Computed values

When orthorhombic NaAu₃ZrTe₄ in Imm2 is calculated with WC (remark: doubtful: it includes the strain energy of another functional's geometry), the energy difference ΔE with respect to the P4̄3m ordered configuration is 59.61 meV atom⁻¹.

We ran GGA-PBEsol on orthorhombic ordered Hg₀.₇₅Zn₀.₂₅S in Amm2 (ordered, space group Ima2) and found that its energy difference ΔE with respect to the P4̄3m ordered configuration is 11.20 meV atom⁻¹.

When orthorhombic NaAg₃HfS₄ in Imm2 is calculated with TPSSh (remark: doubtful: it includes the strain energy of another functional's geometry), the energy difference ΔE with respect to the P4̄3m ordered configuration is 41.04 meV atom⁻¹.

We ran GGA-PBEsol on orthorhombic ordered Hg₀.₂₅Zn₀.₇₅S in Amm2 (ordered, space group Ima2) and found that its energy difference ΔE with respect to the P4̄3m ordered configuration is 8.189 meV atom⁻¹.